DFT results

Within DFT-HSE06, SrCaPt3Zn (R3m) (+0.75% uniaxial strain along [1-100]) is found to have a theoretical bandgap energy of 0.00 eV.
VPb2I6 (C2/m) (on the lattice of VSn2I6) was studied in DFT (LDA), where its theoretical bandgap energy equals 0.66 eV.
SrCd2N2 (P-3m1) was studied in TPSSh (remark: doubtful: the k-mesh, or the interpolation on it, may be too coarse), where its theoretical bandgap energy equals 0.25 eV.
Within DFT-HSE06, Zr2Ta2CN (P2/m) is found to have a theoretical bandgap energy of 0.00 eV.
Within optB88-vdW, MgCd2S3 (P3m1) (-3% biaxial strain in the (0001) plane, other dimensions held) is found to have a theoretical bandgap energy of 1.47 eV.
Within DFT-PBEsol, chalcopyrite BeSnAs2 (I-42d) is found to have a theoretical bandgap energy of 0.59 eV.
Within B3PW91, Ga3BN3P (P3m1) is found to have a theoretical bandgap energy of 1.82 eV.
Ti6Mn3TlIn2 (Cmmm) was studied in HISS+SOC, where its theoretical bandgap energy equals 0.00 eV.